Computed values

r2SCAN+SOC run on ordered Mg0.5Cd0.5ZnZr (Imma) finished: atomic volume = 19.3 Å3/atom
DFT-PBEsol run on AlTaSeCl4 (C2) finished: atomic volume = 28.6 Å3/atom